Within DFT (r2SCAN), Ga₂ZnO₄ [Imma] is found to have a r2SCAN band gap without spin-orbit coupling of 2.08 eV. Within DFT (r2SCAN), ZnCu₂SiTeS₃ [Cm] is found to have a r2SCAN band gap without spin-orbit coupling of 1.17 eV. Within DFT (r2SCAN), CsH2 [C2/m] is found to have a r2SCAN band gap without spin-orbit coupling of 2.91 eV. GaSr₄ON₃ [Pbca] was studied in DFT (r2SCAN), where its r2SCAN band gap without spin-orbit coupling equals 1.70 eV.